Computed values

r2SCAN predicts that Al$_5$Cu$_4$Ni (C2/m) (remark: doubtful: it includes the strain energy of another functional's geometry) has a formation energy referenced to the C2/m phases of AlCu and AlNi of -7.288 meV atom⁻¹.